DFT results

At the r²SCAN+D3(BJ)-ATM level, Zr4ZnO2 (space group P21/m) shows a density of states within about 0.4 eV of the Fermi energy of 0.461 states/eV per atom.

At the vdW-DF-cx level, neutral Al_i in LaIrAl6 (space group P4/mmm) (32-atom supercell, referenced to the pure elements) (remark: doubtful: it includes the strain energy of another functional's geometry) shows a formation enthalpy of 0.5 eV.

According to PET-OMAD-S (machine-learned potential), the (110) surface of WMoGe2Si2 (space group P4/mmm) (6.9 Å film) has a surface energy of 2.0 J m-2.

At the DFT-PBEsol level, Au_Cu (site 4 of 4) in RhPt4Cu7 (space group P-3m1) (3.57% Au doping) shows a density of states within about 0.4 eV of the Fermi energy of 0.552 states/eV per atom.